First-principles data

| Formula | Symmetry | System | Functional | Ionization energy [eV] |
|---|---|---|---|---|
| 2H-WTe2 | P63/mmc | free-standing 2D crystal, 1-layer-thick film | HSE06 | 5.02 |
| alpha-KHF2 | I4/mcm | (100) face, 5.6 Å thick film | PBE0@PBE | 10.67 |